{"compound": "Pu₂Ir₃Rh₃B₄", "space_group": "P6/mmm, No. 191", "system": "neutral B vacancy (next to 6 Ir), 24 atoms per supercell, pure elements as reference", "method": "MACE-MPA-0 (machine-learned potential)", "formation energy [eV]": 0.79}
{"compound": "Cs₃RbAu₂P₂", "space_group": "Pm, No. 6", "system": "neutral P vacancy (6-fold site), 32 atoms per supercell, pure elements as reference", "method": "PBEsol", "formation energy [eV]": 2.56}
{"compound": "NiSiP₂", "space_group": "P4̄m2, No. 115", "system": "neutral Ni vacancy, 32 atoms per supercell, pure elements as reference", "method": "r²SCAN", "formation energy [eV]": 2.12}
{"compound": "Ag5In2Sn", "space_group": "Pmmm", "system": "neutral Ag vacancy (site 3 of 4), 32-atom cell, from the pure elements", "method": "SevenNet-0 (machine-learned potential)", "formation energy [eV]": 0.18}
{"compound": "SnGe₁₀Si", "space_group": "Cm, No. 8", "system": "neutral Ge vacancy (site 5 of 10), 36 atoms per supercell, pure elements as reference", "method": "r²SCAN", "remark": "doubtful: a label or description may not fit the structure that was computed", "formation energy [eV]": 1.46}
{"compound": "HfSnO₄", "space_group": "Cmmm, No. 65", "system": "neutral O self-interstitial, 48 atoms per supercell, pure elements as reference", "method": "MACE-MPA-0+D3(BJ) (machine-learned potential)", "formation energy [eV]": 1.73}
{"compound": "SrNb₅O₈", "space_group": "P4/m, No. 83", "system": "neutral O vacancy (site 1 of 2), 28 atoms per supercell, pure elements as reference", "method": "SevenNet-0 (machine-learned potential)", "formation energy [eV]": 5.21}
{"compound": "TiPt₉Cu₂", "space_group": "P4/mmm, No. 123", "system": "neutral Cu vacancy, 48 atoms per supercell, pure elements as reference", "method": "MACE-MPA-0 (machine-learned potential)", "formation energy [eV]": 1.13}